At the rev-vdW-DF2 level, the dissociation of adsorbed CCHCHC into adsorbed CCHCC and H on Mo(110) (remark: this method missed its lab check) shows an Ea from the adsorbed reactant of 0.96 eV.
According to LC-ωPBE-D3(BJ)/SMD//B3LYP-D4, the wet-etch reaction in which aqueous F⁻ breaks the Si-Si bond of silicon modeled as a SiH₂(SiH₃)-SiH₃ cluster (no further explicit waters, etchant at 1 mol/L) (remark: this method missed its lab check; with so few waters the separated reactants lie too high, so the etchant seems too reactive) has a Gibbs energy change ΔG for forming the prereaction complex from the separated reactants at 25 °C of 17.3 kJ mol⁻¹ and a Gibbs free energy of the product complex relative to the separated reactants at 25 °C of 43.3 kJ mol⁻¹.